Calculated properties

We ran HSE06-D3(BJ)//r2SCAN+rVV10 on the reaction [C2H5O]* + MoCl5 → Cl* + [C2H5O]MoCl4 at a full inhibitor layer of ethanol (bound by EtOH + OH* → C2H5O* + H2O; 3.4 per nm²) on amorphous SiO₂ with 4.1 OH/nm² (1.45 nm² cell) (remark: not checked against measurements; one patch of a glass that a learned potential made; the slab has a lower form) and found that its transition-state energy (relative to the separated reactants) is 0.35 eV, its activation barrier (from the adsorbed state) is 1.16 eV, its reaction energy (from the separated reactants to the adsorbed products) is -0.92 eV and its reaction energy (from the separated reactants to the separated products) is -0.03 eV.